Computed values

According to the Boltzmann equation for a metal (on r2SCAN's electron-phonon coupling, with PBEsol's spin-orbit correction), Sc4GeTe3 (Pm-3m, #221) (spin-orbit: if heavy) has an intrinsic (phonon-limited) resistivity ρ at room temperature of 33.56 μΩ·cm, a r2SCAN electron-phonon resistivity at room temperature in the lowest-resistivity direction, including any SOC correction of 33.56 μΩ·cm, a ratio of worst-direction to best-direction resistivity in r2SCAN, after any SOC correction of 1.00, an electron MFP at room temperature (r²SCAN, incl. SOC correction if any) of 5.6 nm, a Drude relaxation time at room temperature (r2SCAN, with any spin-orbit correction) of 9.2 fs and a 300 K resistivity of 8-nm-wide square nanowires from r2SCAN, corrected for spin-orbit interaction where applicable of 44.7 μΩ·cm.
According to phonons alone in r2SCAN, at 300 K, V2TiC2 (R-3m, #166) (spin-orbit: if heavy) has an intrinsic (phonon-limited) resistivity ρ at room temperature of 17.66 μΩ·cm and an electron MFP at room temperature (r²SCAN, incl. SOC correction if any) of 12.9 nm.